Computed values

According to HISS, In3Ga2P2Sb3 in C2 has a calculated band-gap energy of 1.30 eV. At the HSE06+D3 level, Pb2CdI6 in P-31m (under biaxial strain of -0.75% in the (0001) plane) shows a calculated band-gap energy of 3.16 eV. According to HSE06 hybrid DFT, Cs3VO4 in I-42m has a calculated band-gap energy of 4.51 eV. According to HSE06 hybrid DFT, Bi2TiO5 in Cmc21 has a calculated band-gap energy of 3.87 eV. According to DD-r²SCANH, KTlS in P3m1 (lattice parameters set to RbTlS values) has a calculated band-gap energy of 2.69 eV. At the LC-ωPBE level, TiGe3C4 in P3m1 shows a calculated band-gap energy of 5.76 eV. At the HISS level, InGaSbAs in P4/nmm shows a calculated band-gap energy of 0.00 eV. At the r2SCAN meta-GGA level, Cs2LiSb in F-43m shows a calculated band-gap energy of 1.41 eV. At the DFT-LDA level, PdAu2Zn2 in R-3m (under biaxial strain of -1.5% in the (0001) plane) shows a calculated band-gap energy of 0.00 eV. According to r2SCAN meta-GGA, Mg3Hf2TiIr3Ga3 in Imm2 has a calculated band-gap energy of 1.25 eV. At the PBE0 level, AuNCO in Cmcm (lattice parameters set to AgNCO values) shows a calculated band-gap energy of 2.36 eV. According to r2SCAN meta-GGA, TiIr2Al in Fm-3m has a calculated band-gap energy of 0.00 eV. According to DFT (PBEsol), GdSiO in C2/m (+2% uniaxial strain along [11-20], other dimensions held) has a calculated band-gap energy of 0.40 eV. According to HSE06 hybrid DFT, Hf2AuAg3 in P4mm has a calculated band-gap energy of 0.00 eV. At the SCAN+rVV10 level, delafossite LaCuO2 in R-3m (+2.4% biaxial strain in the (0001) plane, other dimensions held) shows a calculated band-gap energy of 2.69 eV. At the HSE06 hybrid DFT level, MgP3 in R-3m (lattice parameters set to AlP3 values) shows a calculated band-gap energy of 0.00 eV.